With GGA-PBEsol, we obtain for neutral V_Cl (site 1 of 2) in rhombohedral BrCl4Na5 [No. 166] (30-atom supercell, elemental reference states) a defect formation energy of 4.5 eV.

Calculations on a neutral Fe interstitial in Zr2Fe [I4/mcm] (24-atom cell, Fe-rich) with PET-OMat-S (machine-learned potential) yield a defect formation energy of 0.9 eV.

Calculations on neutral V_O (next to 1 Ir and 2 Ti) in orthorhombic IrO4Ti [No. 65] (24-atom supercell, elemental reference states) with MACE-MPA-0 (machine-learned potential) yield a defect formation energy of 3.2 eV.

Calculations on neutral V_In (site 2 of 4) in monoclinic AlAs5In4 [No. 8] (30-atom supercell, elemental reference states) with PET-OMat-S+D3(BJ) (machine-learned potential) yield a defect formation energy of 2.9 eV.